First-principles data

| Crystal | Case | Theory | Remark | Ground-state IAO charge of Cl [e] |
|---|---|---|---|---|
| SiO₂/GaN (polar faces) | added Cl atom (bonded to 1 O at 1.73 Å; 1.2 Å into the amorphous SiO2 from the interface at the Ga face (0001) of GaN) at a Ga dangling bond (backed by three N) with added Cl (charge +2; 0.1 Å into the amorphous SiO2 from the interface at the Ga face (0001) of GaN) in a stack | HSE | one small model of the interface; the passivant doesn't stay bonded at the defect; the defect has rebonded away from its first site | 0.47 |